Computed values

Crystal & Space group & System & Functional & Dilute heat of solution of Pd [eV] & Enthalpy of solution of Pd at saturation [eV] & Lattice volume change per dissolved palladium atom [Å^3] \\
\hline
CoNiSi4 & P4/mmm & dilute Pd solute & DFT-r2SCAN & -0.44 & 0.58 & 9.0 \\